Computed values

At the r²SCAN with HSE06 band edges level, a missing P atom in BaSi2P2 (P4_2mc) (in the growth that favours it most) shows a midgap formation energy of 1.88 eV.
At the r²SCAN+U level, Ba2MnTaO6 (110) (I4/mmm) (top layer MnTaO4, then Ba2O2, from the bulk band edges) shows an ionization potential of 5.47 eV.
At the HSE06 level, Al at the Hf position in monoclinic HfO2 (P2_1/c) shows an E(0/-1) - E_VBM of 0.84 eV and an E_CBM - E(0/-1) of 4.85 eV.
According to r²SCAN with HSE06 band edges, Mg at the Ho position in HoCuS2 (Pnma) (in the growth that favours it most) (remark: further charges may be stable) has a midgap formation energy of -0.02 eV.
At the r2SCAN level, orthorhombic Sr2Si (101) (Pnma) (top layer Sr, then SrSi, from the bulk band edges) shows an ionization potential of 2.39 eV.
According to r2SCAN, a random alloy of MnIr0.5Ga0.5 (P4/mmm) has a mixing energy of 10.4 meV atom⁻¹, a regular solution parameter Ω of 0.083 eV per shared site, a net spin magnetization of 0.00 μB/atom, a theoretical density of 10.78 g/cm³ and an excess volume relative to Vegard's law of 3.5 %.
According to r²SCAN with HSE06 band edges, K on Ba's site in BaAl4O7 (Pmn21) (in the growth that favours it most) (remark: further charges may be stable) has a charge-state 0 formation energy (EF at the VB maximum) of 1.56 eV and a charge-state -1 formation energy (EF at the VB maximum) of 3.27 eV.
At the r2SCAN level, CuIn2AsS2 (101) (I-4m2) (top layer S, then In and, on the other side, top layer In, then As) shows a mean surface energy γ of 0.57 J m-2 and an average isotropic surface stress (positive = tensile) of 0.2 N/m.
At the HSE06 level, CaF2 (110) (Fm-3m) (top layer CaF2, then CaF2, from the bulk band edges) shows an electron affinity (EA) of -0.78 eV.
At the r²SCAN+rVV10 level, the (110) surface of TlNdP2S7 (P21/c) (ending in S over TlS, from the bulk band edges) (remark: 4f levels left out) shows an ionization potential of 6.38 eV.
According to r2SCAN, the (001) surface of SrAuSn2 (Cmcm) (ending in SrAuSn2 over SrAuSn2) has a surface energy per unit area of 0.57 J m-2.
At the r2SCAN level, Ta3Ru5B2 (110) (P4/mbm) (top layer half a layer of Ru, then Ta2Ru2B2) shows a vacuum work function of 4.15 eV.